Computed values

[SG4] orthorhombic Cu₂CaO₃ in Pmmn, uniaxial [100] strain of +1.5%: volume = 12.2 Å³ per atom